Simulation summary

vdW-DF3-opt1 run on SnGeSi₄ (space group P3̄m1), neutral native germanium interstitial, 36 atoms/cell finished: average DOS within approximately ±0.4 eV of the Fermi level = 0.148 states/eV per atom
PET-OMAD-S (machine-learned potential) run on Hf₄C₃Sb (space group P6₃/mmc), neutral hydrogen interstitial, 48-atom supercell, elemental reference states finished: formation energy E_f = 0.56 eV
BEEF-vdW run on MnTe₂S₆ (space group C2/m), two-dimensional (2D) nanosheet, 2-layer finished: net magnetic moment μ = 0.33 Bohr magnetons per atom
HSE06 hybrid DFT run on Nb₂Al₃Pt₃ (space group Pmmn) finished: volume per atom = 15.6 A^3/atom
HISS+SOC run on La₂AgP₂O (space group C2/m), (110) surface, 12.1 Å thick film (remark: doubtful: it includes the strain energy of another functional's geometry) finished: E_surf = 1.11 J m⁻²
DSH run on cubic Y₂O₃ (space group Ia3̄), cerium dopant on an yttrium site (site 1 of 2), 1 out of 16 (remark: doubtful) finished: theoretical largest eigenvalue gap in the neighborhood of the Fermi level = 5.181 eV; vs measured: undoped Y2O3 (Ia-3): band gap = 5.6 eV (approximate value)
WC run on Y3Au2Ag3 (space group P-62m), (10-10) surface, 6.4 Å film finished: theoretical band gap = 0.00 eV
HISS+SOC run on Na₂HOBr (space group P2₁/m), (010) surface, 7.4 Å thick film finished: ionization potential = 7.33 eV
HISS run on Hf₅Ru₄Ni (space group P4/mmm), (101) surface, 12.5 Å thick film (remark: doubtful: it includes the strain energy of another functional's geometry) finished: E_surf = 2.90 J m⁻²
PBE0 run on GeSb2Te4 (space group R3m), Mg substituting for Ge, 14.3% Mg finished: theoretical largest eigenvalue gap in the neighborhood of the Fermi level = 1.112 eV, theoretical highest occupied to lowest unoccupied eigenvalue gap = 1.112 eV
r2SCAN meta-GGA run on MgZr₃Rh₄ (space group R3̄m), neutral antisite magnesium on the rhodium sublattice (14-fold site), 32-atom supercell, elemental reference states finished: formation energy E_f = 1.73 eV
HSE06 hybrid DFT run on Zn7S2Te5 (space group R3m), neutral S vacancy (site 2 of 2), 42-atom cell finished: theoretical largest eigenvalue gap in the neighborhood of the Fermi level = 1.142 eV, theoretical highest occupied to lowest unoccupied eigenvalue gap = 1.142 eV
DFT (PBEsol) run on Pd₂InSb (space group P2₁/c), (001) surface, 15.4 Å thick film finished: vacuum work function = 4.43 eV
N12 run on Ti₃Nb₃Ge₄ (space group C2), aluminum dopant on a germanium site (site 1 of 3), 1 out of 12 finished: average DOS within approximately ±0.4 eV of the Fermi level = 0.512 states/eV per atom
DFT (PBEsol) run on tetragonal SrMoO₄, titanium dopant on a molybdenum site, 1 out of 4 finished: total spin magnetic moment of the cell = 2 μB, maximum site-projected spin moment = 0.390 μB
r2SCAN+D3(BJ)-ATM run on PdCu₂In (space group P4/mmm), neutral antisite palladium on the indium sublattice, 32 atoms/cell finished: average DOS within approximately ±0.4 eV of the Fermi level = 0.320 states/eV per atom
HISS run on Cu3Au-type Ni₃In finished: average DOS within approximately ±0.4 eV of the Fermi level = 0.297 states/eV per atom, spin polarization ratio near the Fermi energy = -18.99 %, maximum site-projected spin moment = 0.580 μB
DFT (PBEsol) run on AgInSe₂ (space group R3̄m), tungsten dopant on an indium site, 1 out of 7 finished: theoretical highest occupied to lowest unoccupied eigenvalue gap = 0.000 eV
r2SCAN meta-GGA run on Ga₆AlAs₄Sb₃ (space group Cm), selenium dopant on an antimony site (site 3 of 3), 1 out of 9 finished: cell length a = 7.193 Å, b-axis length = 4.156 Å, cell parameter along the c axis = 23.83 Å, mean distance between the dopant and its 4 nearest neighbours = 2.578 Å, relative change in mean atomic volume = -0.158 %
r2SCAN meta-GGA run on Fr4K2I5Cl (space group P-3m1) finished: density = 4.296 g/cc, mean nearest-neighbour (NN) spacing = 3.721 Å, cell length a = 5.286 Å, cell parameter along the c axis = 26.20 Å, mean bond length at the I site for 6-fold coordination = 3.852 Å, mean bond length at the Cl site for 6-fold coordination = 3.353 Å
DFT (PBEsol) run on Sn5C3Ge2 (space group P3m1), neutral Sn vacancy (site 5 of 5), 30-atom cell, from the pure elements finished: formation energy E_f = -0.48 eV
OFR2 run on Ca₂LaYIr₂Zn₂ (space group C2) (remark: doubtful: it includes the strain energy of another functional's geometry) finished: ΔEf = -0.51 eV/atom
DFT (PBEsol) run on RaI₄ (space group P1̄), bromine dopant on an iodine site (site 2 of 4), 1 out of 24 finished: theoretical largest eigenvalue gap in the neighborhood of the Fermi level = 1.347 eV, theoretical highest occupied to lowest unoccupied eigenvalue gap = 1.347 eV
DFT (PBEsol) run on Sn₂Si₃C₂Ge₃ (space group I4̄m2) finished: ΔEf = 0.38 eV/atom